(0001) hexagonal Ir₃Rh surface (space group P6₃/mmc), film 4.4 angstroms in thickness by DFT (LDA) → work function 5.41 eV
C15 NbCr₂, copper substitutional on niobium, 1-in-8 replacement by rev-vdW-DF2 → density of states within about 0.4 eV of the Fermi level 0.964 states/eV per atom